| crystal | symmetry | case | theory | strain energy [meV/atom] | uniaxial stress (tension positive) [GPa] |
|---|---|---|---|---|---|
| Mg3RbCs2H9 | No. 166 | uniaxially strained by -3% along [11-20], zero transverse strain | r2SCAN | 2.500 | -1.707 |